Calculated properties

[BLYP] TaPt2 (space group Immm, orthorhombic) (remark: doubtful: it includes the strain energy of another functional's geometry): enthalpy of formation = -0.7 eV per atom
[r2SCAN-L] SnPb5SeTeS4 (space group Pm, monoclinic) (remark: doubtful: it includes the strain energy of another functional's geometry): enthalpy of formation = -0.6 eV per atom
[GGA-PBEsol] BaPdP (space group P-6m2, hexagonal): enthalpy of formation = -1.0 eV per atom
[r2SCAN+SOC] PdAuSn6Sb2 (space group C2) (remark: doubtful: it includes the strain energy of another functional's geometry): enthalpy of formation = 0.0 eV per atom
[r2SCAN+rVV10] MoCu3RuNi3 (space group Pmm2, orthorhombic): enthalpy of formation = 0.2 eV per atom
[optB86b-vdW] Ba3Sr3SnPb2Ge3 (space group C2, monoclinic) (remark: doubtful: it includes the strain energy of another functional's geometry): enthalpy of formation = -0.6 eV per atom
[mBEEF] PdNi5Se8 (space group F-43m) (remark: doubtful: it includes the strain energy of another functional's geometry): enthalpy of formation = -0.3 eV per atom
[HSE] CaTiF6 (space group C2/m, monoclinic): enthalpy of formation = -3.8 eV per atom
[PET-OMat-S (machine-learned potential)] In2GaAs2Sb (space group Pm): enthalpy of formation = -0.2 eV per atom
[r²SCAN] Zr3Co3ZnHg2 (space group Amm2, orthorhombic) (remark: doubtful): enthalpy of formation = -0.2 eV per atom
[HSE] Fe3Al4 (space group C2/m, monoclinic) (remark: doubtful): enthalpy of formation = -0.2 eV per atom
[HSE] Sc2AsPO6 (space group R3m, rhombohedral): enthalpy of formation = -2.6 eV per atom